DFT results

scandium carbide Sc₃C₂ (R-3m, rhombohedral), under 5 GPa pressure
functional: revTPSS
density of states within about 0.2 eV of the Fermi level: 0.408 states/eV per atom